## reaction CH3OH* → CH3* + OH* on Ir(111) precovered with 1.9 hfac per nm², 1.61 nm² cell, hfac: hexafluoroacetylacetonate
harmonic transition-state theory on optB88-vdW//rev-vdW-DF2 results
remark: the same calculation in rev-vdW-DF2 missed its lab check on clean surfaces' barriers; the layer rearranges into a higher form than its reference, and a lower one may exist
log10 of the site-normalized backward rate constant in s⁻¹ at unit coverages, 300 °C: -3.3

## Si2H6* → SiH3SiH2* + H* step on Si-terminated Mo3Si(110) at a N(CH3)2 precoverage of 3.7 nm⁻², surface cell area 1.35 nm²
harmonic transition-state theory on r2SCAN+rVV10//rev-vdW-DF2 results
remark: the same calculation in rev-vdW-DF2 missed its lab check on clean surfaces' barriers; the layer rearranges into a higher form than its reference, and a lower one may exist; an adsorbate has partly split; the saddle has no imaginary mode on a rigid slab; the search may have missed a lower arrangement of the layer
log10 of the site-normalized backward rate constant in s⁻¹ at unit coverages, 300 °C: 8.8